r2SCAN-D4 on a saddle from the learned potential OrbMol-v2 gives the gas-phase ligand exchange Ru(CH3)F4 + Al(CH3)3 → Ru(CH3)2F3 + Al(CH3)2F (remark: not checked against measurements; DFT didn't confirm this saddle) a transition-state electronic energy relative to the separated reactants (quartet path) of -128.4 kJ/mol.